Compound, Space group, Method, Density of states within about 0.2 eV of the Fermi level [states/eV per atom]
orthorhombic C4 Hf1 Nb2 Ta1, Pmmm, LDA (VWN), 0.355